- ReO3-type tungsten trioxide, Ni replacing W (Ni<sub>W</sub>), 1 in 8: r²SCAN+rVV10 energy of substitution 10.80 eV
- In2GaAl3Sb6 (space group P-4m2): DD-r²SCANH calculated largest gap near E<sub>F</sub> 1.183 eV, calculated electronic gap between occupied and empty levels 1.183 eV
- CoNi4 (space group R-3m), (10-11) surface, 8.5 Å film: SevenNet-0 (machine-learned potential) specific surface energy 2.08 J/m2
- TaNbMoAl<sub>9</sub> (space group Cm), neutral Nb on the Al site (Nb<sub>Al</sub>) (next to 8 Al, 2 Mo and 2 Ta), 36-atom cell: HISS N(E) within ~0.4 eV of E<sub>F</sub> 0.177 states/eV per atom, spin polarization around the Fermi energy -2.10 %, total magnetization of the cell 0.984 μ_B, largest local spin magnetic moment μ<sub>spin</sub> 0.488 μ_B
- ZrNb<sub>4</sub>Mn<sub>5</sub>(110) surface (space group P4/mmm), 8.6 Å film: DFT (LDA) (remark: doubtful: it includes the strain energy of another functional's geometry) specific surface energy 3.02 J/m2
- Co<sub>2</sub>PtTe<sub>6</sub>(11-20) surface (space group P-31m), 10.0 Å film: DFT-PBEsol work function 4.76 eV
- KAgC<sub>2</sub> (space group P4/mmm): DFT-HSE06 calculated band gap E<sub>g</sub> 3.42 eV
- Sc3Pd4Ag (space group R-3m), Mg substituting for Sc (8-fold site), 1 in 12: DFT-r2SCAN unit-cell parameter a 4.600 angstrom, unit-cell edge length c 22.42 angstrom, average bond length at the dopant site (8 nearest neighbors) 2.772 angstrom, relative change in volume per atom -0.652 %
- zircon-type ScVO4 (space group I41/amd), Se substituting for V, 1 in 6: DD-r²SCANH (remark: doubtful: the k-mesh, or the interpolation on it, may be too coarse) total magnetization of the cell 0.500 μ_B, largest local spin magnetic moment μ<sub>spin</sub> 0.089 μ_B
- Mg<sub>3</sub>Y<sub>3</sub>PtPd<sub>2</sub> (space group P-62m): DFT-HSE06 calculated band gap E<sub>g</sub> 0.00 eV
- Fe<sub>2</sub>Co<sub>3</sub>(10-11) surface (space group R-3m), 4.2 Å film: DFT-PBEsol (remark: not the ground state) calculated band gap E<sub>g</sub> 0.00 eV
- Cs<sub>2</sub>Cu<sub>3</sub>HfF<sub>12</sub> (space group R-3m), neutral native Cu interstitial (Cu<sub>i</sub>), 36-atom cell: DFT-r2SCAN (remark: not the ground state; doubtful) total magnetization of the cell 5 μ_B
- ferroelectric orthorhombic hafnium oxide(110) surface, 3.6 Å film: HLE16 ionization potential 8.12 eV
- Nb<sub>6</sub>RhAu (space group Pm-3), Pd replacing Au (Pd<sub>Au</sub>), 1 in 4: r²SCAN+SOC energy of substitution -0.01 eV
- U<sub>2</sub>Ru<sub>2</sub>Sn(100) surface (space group P4/mbm), 7.5 Å film: DFT-HSE06 calculated band gap E<sub>g</sub> 0.00 eV
- TaW<sub>3</sub>Se<sub>7</sub>Te (space group P3m1): rVV10 isotropic shear modulus μ (Hill approximation) 26.09 GPa, aggregate Young's modulus Y (VRH) 65.78 GPa, second-order elastic constant C<sub>11</sub> 130.3 GPa, second-order elastic constant C<sub>12</sub> 39.13 GPa, second-order elastic constant C<sub>13</sub> 14.86 GPa, second-order elastic constant C<sub>33</sub> 56.63 GPa